At the r2SCAN level, BaC$_2$ in R$\bar{3}$m shows a bulk elastic modulus of 51 GPa. According to HSE06, CoNiNa$_2$O$_4$ in P2/m has a calculated bandgap of 1.5 eV. At the r²SCAN+rVV10 level, ScSbF6 in Pc shows an enthalpy of formation of -3.3 eV atom⁻¹. According to r²SCAN+rVV10, YBiCo2Se5 in Pm has a maximum local magnetic moment of 2.27 μ_B, a μ_0M_s of 0.00 T and a magnetic energy difference ΔE = E$_{other}$ − E$_{FM}$ (lowest-energy other order) of -172 meV per magnetic atom. According to r²SCAN+rVV10, RuCr$_2$Sb$_6$ in Pnnm has a maximum local magnetic moment of 2.76 μ_B, a μ_0M_s of 0.00 T and a magnetic energy difference ΔE = E$_{other}$ − E$_{FM}$ (lowest-energy other order) of -90 meV per magnetic atom. According to r2SCAN, Ca$_5$GeP$_2$ in Pbcm has an enthalpy of formation of -1.1 eV atom⁻¹. At the r2SCAN level, WSnRaO$_6$ in Pc shows a ρ$_{calc}$ of 7.19 g/cc, a decomposition energy (negative if stable) of 64 meV/atom and a cohesive energy of 5.75 eV atom⁻¹. According to r²SCAN+U, TiAu$_2$Cu$_2$O$_4$ in P2/m (remark: the magnetic order is undecided) has a net magnetization of 0.0 Bohr magnetons per atom. At the r²SCAN+rVV10 level, Cr$_4$Hf in P4/nmm shows an enthalpy of formation of 0.1 eV atom⁻¹. According to r2SCAN, SnCu$_4$Y in F$\bar{4}$3m has a calculated bandgap of 0.0 eV. At the r2SCAN level, YLaH$_4$ in P4/mmm shows a first-step weight loss due to H$_2$ release of 0.87 %. According to r2SCAN, CdTh5S4 in R-3m has a G of 34 GPa and a Young's modulus (Y) of 91 GPa. At the r2SCAN level, Mg$_2$Cu$_2$O$_3$ in I4$_1$/amd shows an enthalpy of formation of -1.7 eV atom⁻¹. According to r²SCAN+rVV10, BiK$_3$Te$_3$(110) in P2$_1$3 has a surface energy γ of 0.3 J m⁻². According to r2SCAN, TiBeLi$_2$O$_4$ in I$\bar{4}$ has a bulk elastic modulus of 101 GPa. According to r2SCAN, Co3NiAlSi3 in P21 has a volume of 11 Å^3/atom. At the r2SCAN level, YInW2N6 in I41/a shows a volume of 13 Å^3/atom. According to r²SCAN+rVV10, VLa$_2$Te$_4$ in Pnma has an enthalpy of formation of -1.5 eV atom⁻¹. According to r²SCAN+rVV10, NbRhF$_8$ in C2/m has an enthalpy of formation of -2.6 eV atom⁻¹. According to r2SCAN, Ra6Bi2O11 in I-4 has a net magnetization of 0.0 Bohr magnetons per atom. At the derived from HSE06 under pressure (with r²SCAN's cells and pressures) level, Cu$_3$AsO$_4$ in I$\bar{4}$2m shows a −Δ(E$_g$,dir − E$_g$) at ΔV/V = +1% (HSE06) of -1 meV. At the r²SCAN+rVV10 level, NiSi$_2$S$_5$ in I2$_1$2$_1$2$_1$ shows a maximum local magnetic moment of 1.33 μ_B, a μ_0M_s of 0.00 T and a magnetic energy difference ΔE = E$_{other}$ − E$_{FM}$ (lowest-energy other order) of -2 meV per magnetic atom. At the r2SCAN level, the (11-24) surface of Li2VMo3N6 in P63/mcm shows a surface energy γ of 2.3 J m⁻². According to r²SCAN+DMFT at 600 K with a fixed double counting, paramagnetic, Fe2OsAl in Imma (double counting: fixed, kelvin: 600) has a paramagnetic DMFT band gap of 0.0 eV. At the r2SCAN level, CrYS$_3$ in R3c shows a maximum local magnetic moment of 2.77 μ_B, a μ_0M_s of 0.34 T and a magnetic energy difference ΔE = E$_{other}$ − E$_{FM}$ (lowest-energy other order) of 4 meV per magnetic atom. According to r2SCAN, Mo$_4$W$_3$Nb$_2$ in P$\bar{3}$m1 has an Allen-Dynes logarithmic average frequency ω$_{ln}$ calculated with the r2SCAN functional of 21.8 meV and a λ$_{ep}$⟨(ħω)²⟩ with the r²SCAN functional of 143 meV². At the r²SCAN+rVV10 level, CuZrSbO5 in P21/c shows an enthalpy of formation of -2.2 eV atom⁻¹. At the r²SCAN+rVV10 level, Y2TiO5(O2) in P-1 shows an enthalpy of formation of -3.0 eV atom⁻¹. At the HSE06 level, WN$_2$ in P$\bar{6}$m2 shows a calculated bandgap of 1.7 eV. According to r2SCAN, Ga$_5$Ge$_2$ in Aea2 has a ρ$_{calc}$ of 4.93 g/cc, a decomposition energy (negative if stable) of 15 meV/atom and a cohesive energy of 3.12 eV atom⁻¹. At the r2SCAN level, Lu3O4 in C2/m shows a ρ$_{calc}$ of 10.03 g/cc, a decomposition energy (negative if stable) of 68 meV/atom and a cohesive energy of 7.09 eV atom⁻¹. At the r²SCAN+rVV10 level, Y$_2$LaP$_3$ in C2/m shows a volume of 24 Å^3/atom.